Task: estimate the HSE result for a Ru-on-Zr substitution in zirconium oxide (ZrO2) in Pca2_1, orthorhombic (remark: a charge may not be stable; the carriers may be the host's own).
Answer: most positive stable charge state 3 e

Q: What does HSE give for an O-vacancy complex in cubic diamond (C) (charge 0, spin 1, about C3v symmetry, nucleus: C with 4 C at 1.50 to 1.56 Å, 1.5 Å from the atom with the most spin, mean of 6 alike)?
A: The ¹³C hyperfine tensor eigenvalue with the smallest absolute value is -4.68 MHz, the ¹³C hyperfine principal value A_2 (intermediate in magnitude) is -7.79 MHz, the principal ¹³C hyperfine coupling constant of largest magnitude is -8.17 MHz and the core-polarization correction to the ¹³C Fermi-contact hyperfine coupling is 0.66 MHz.

Task: estimate the r2SCAN+rVV10 + harmonic transition-state theory on rescaled r2SCAN geometries and vibrations result for F_{i} migration in Rh in Fm-3m, cubic (remark: not checked against measurements; most of the impurity would be trapped at vacancies, so a measured diffusivity would be lower).
Answer: base-10 logarithm of the diffusivity D (m²/s) at 100 °C -20.7, base-10 logarithm of the diffusivity D (m²/s) at 400 °C -14.5, base-10 logarithm of the diffusivity D (m²/s) at 800 °C -11.6, apparent activation energy of the diffusion coefficient at 400 °C 1.03 eV and log₁₀[D₀/(m² s⁻¹)] at 400 °C -6.8

Q: What does RPBE on r2SCAN geometries give for Ni migration by the interstitial mechanism in WSi2 in I4/mmm (remark: not checked against measurements; a lower path may be missing)?
A: The barrier to migration parallel to the (001) plane is 3.68 eV and the upper bound on the migration barrier for three-dimensional diffusion is 3.85 eV.

Task: estimate the DD-r2SCAN result for O on N's site next to a vacancy of N in wurtzite AlN in P63mc (in its lowest form at each charge) (remark: not checked against measurements).
Answer: lowest principal value of the elastic dipole tensor for q = +1, E_F = E_VBM (positive = expansive) -8.1 eV, middle eigenvalue of the elastic dipole tensor, charge state +1, E_F at the valence band maximum (positive for lattice expansion) -4.9 eV and maximum eigenvalue of the elastic dipole tensor P_ij for q = +1 and E_F = E_VBM (positive = expansive) 7.2 eV

Q: What does r2SCAN ΔSCF on r2SCAN+rVV10 geometries give for a surface C atom (bonded to 3 H, and to C of the adsorbate; 1.6 Å below the adsorbate-free surface's top heavy atom) beside reacted MeCHO (turned into C3H7O (with CH3 from the slab, on Si)) on a-SiO2 with CH3 bonded to surface Si at 4.1 groups/nm² (surface concentration Γ = 0.69 nm⁻²) (remark: its lab check passed, but had no case like this; one small patch, and a learned potential made the glass; other products may be lower)?
A: The C 1s BE (vs. E_vac of the adsorbate-free surface, one-point calibration to experiment) is 289.32 eV.

Q: What does r2SCAN+rVV10 give for a C atom (in CH3Al; bonded to 3 H and Al) of reacted AlMe2Cl (split into CH3Al (on Co), CH3 (on Co) and Cl (on Co)) on bare (0001)-oriented cobalt surface (surface concentration Γ = 1.19 nm⁻²) (remark: other products may be lower)?
A: The length of the C–H bond is 1.09 Å, the length of the C–Al bond is 1.94 Å and the z − z(top heavy atom of the adsorbate-free surface) is 3.9 Å.

Q: What does ωB97M-V/C-PCM//B3LYP-D4 give for the aqueous cleavage of the Si-C bond of SiF3-CH3 (a cluster model of a low-k organosilicate) by HF (3 further explicit waters, etchant at 1 mol/L, associative path) (remark: this method missed its lab check)?
A: The ΔG of the reactant complex vs. separated reactants (25 °C) is 36.8 kJ/mol, the G(TS1) − ΣG(isolated reactants) at 25 °C (Si–F bond formation and 2 H transfers) is 53.4 kJ/mol, the relative Gibbs energy of the intermediate adduct (25 °C, separated reactants taken as zero) is 39.8 kJ/mol, the Gibbs energy of the second transition state relative to the separated reactants (Si-O forms, Si-C breaks and 2 H transfers, 25 °C) is 149.0 kJ/mol and the ΔG of the product complex vs. separated reactants (25 °C) is -56.4 kJ/mol.

Q: What does RPBE//rev-vdW-DF2 give for the loss of one Cl atom from adsorbed Al(CH3)3Cl to the Ru(0001) surface, leaving Al(CH3)3* and Cl* (remark: this method puts whole depositions too far uphill; a bond is so stretched that an adsorbate may be little more than its pieces)?
A: The reaction energy relative to isolated adsorbed species, without coadsorbate interactions is 0.32 eV.

Q: What does ωB97X-D3(BJ) give for the gas-phase ligand-exchange TS for AlH(CH3)2 + Si2H6 → AlH2(CH3) + CH3SiH2SiH3 (along the singlet reaction coordinate)?
A: The imaginary frequency magnitude is 375 1/cm, the additional inter-reactant Al–Si bond distance is 2.60 Å, the Al–Si Mayer BO (additional inter-reactant bond) is 0.29 and the sum of Hirshfeld atomic charges Σq over the fragment from reactant 1 is 0.05 e.

Q: What does optB88-vdW//rev-vdW-DF2 give for the reaction Ir(CH2CHCH2)* → Ir* + CH2CHCH2* on Ir(211) (remark: this method puts whole depositions too far uphill)?
A: The reaction energy relative to isolated adsorbed species, without coadsorbate interactions is -0.20 eV.

Q: What does r2SCAN+rVV10 with PBEsol's Born charges and ε∞ give for rutile TiO2 with 1 Ti replaced by Zr in a supercell of 8 formula units ((110) film at +2% biaxial strain, space group Cm, the ideal rutile cell's axes a ≤ b, single domain at 0 K and fixed strain) (remark: this method missed its lab check; functionals disagree on how polar it is; for one orientation of the dopants; the cell is polar, so this may be a frozen ferroelectric's response; its symmetry isn't settled; undoped rutile TiO2 comes out much too soft)?
A: The relative permittivity normal to the film between −1 and +1 MV/cm is 99.8, the P_ind normal to the film (E = 1 MV/cm) is 8.75 μC cm⁻² and the energy density ∫E dP on charging to 1 MV/cm along the surface normal is 4.20 J/cm³.